ωB97X run on NBrCl (P-1), ε_biax = +1.6% in the (100) plane finished: calculated band gap = 8.17 eV
r²SCAN+D3(BJ)-ATM run on SrCaZn2Cl8 (I-4) finished: formation energy = -2.14 eV/atom
LDA (VWN) run on Zr2HfN3 (Immm) finished: density of states within about 0.2 eV of the Fermi level = 0.326 states/eV per atom
GGA-PBEsol run on La2Cu (Pnnm) finished: volume = 29.5 Å³/atom